transition-state theory on HSE06-D3(BJ)//r2SCAN+rVV10 run on amorphous HfO2 with 6.7 OH per nm², reaction GeCl4 → GeCl3* + Cl*, 1.19 nm² cell, gas at 10 Pa (remark: r2SCAN+rVV10 missed its lab check on sticking probabilities; a higher saddle may lie on the way; a lower path may exist; one patch of a glass that a learned potential made; the product can fall back, so it assumes a further step that takes 1 s; with estimated vibrations) finished: log10 of the net rate per site in s⁻¹, ignoring competing reactions (150 °C) = 2.4, log10 of the net rate per site in s⁻¹, ignoring competing reactions (250 °C) = 1.0, log10 of the net rate per site in s⁻¹, ignoring competing reactions (350 °C) = -1.4, log10 of the net rate per site in s⁻¹, ignoring competing reactions (450 °C) = -3.1